crystal; symmetry; case; functional; result
Ca6CBi2 (20-23); P-3m1, trigonal; -; r2SCAN; work function φ 2.95 eV
Zr2Nb2C3Cl2; P-3m1, trigonal; -; r2SCAN+rVV10; ΔEf -1.23 eV/atom
α-AgGaO2; -; temperature: 300, carriers: electrons, doping: 19; r2SCAN; "AMSET n-type PF_best/PF_worst at 300 K and the optimal doping for the best axis 1.9; peak n-type ZT at 300 K with an assumed lattice thermal conductivity 0.13; CBM deformation potential E_def 7.6 eV; ion-clamped dielectric constant passed to AMSET 5.6; ε_static as supplied to AMSET 10.6; effective polar optical phonon energy ħω_po 62 meV"
Na2TaN2; R-3m, rhombohedral; -; r2SCAN+rVV10; "volumetric mass density 5.63 g/cm^3; formation energy ΔEcp relative to the most competing phases 67 meV atom⁻¹; cohesive energy 4.90 eV/atom; total DOS at the Fermi energy 0.22 per eV per atom"